First-principles data

We ran r²SCAN on PBEsol geometries on randomly placed Pt atoms on Ru sites in Ru (P63/mmc) (3.1 per 100 lattice sites) and found that its density of states at the Fermi level is 0.86 states/(eV atom). When randomly distributed substitutional Hf on Al sites in RuAl (#221) (2.8 per 100 lattice sites, or 6% of the Al sites) is calculated with r²SCAN on PBEsol geometries, the density of states at the Fermi level is 0.76 states/(eV atom). We ran LDA on PBEsol geometries on randomly placed Ge atoms on Cu sites in Cu (Fm-3m) (5.8 per 100 lattice sites) and found that its density of states at the Fermi level is 0.29 states/(eV atom). We ran RPBE on rescaled r²SCAN geometries on an isolated [100] nanowire with a diameter of 0.56 nm, made of TiAl (#123) (indices of the four-atom cell, 6 atoms per repeat, as Al3Ti3) (remark: functionals differ widely on its moments) and found that its density of states at the Fermi level is 0.830 states/(eV atom). We ran RPBE on rescaled r²SCAN geometries on an isolated 2 nm thick (0001) slab of Cu2Al3 (#164) (20 atomic layers, both faces Al-terminated and cut 0.95 Å above the next Cu layer) (remark: run without spin, though it may be magnetic) and found that its density of states at the Fermi level is 0.352 states/(eV atom).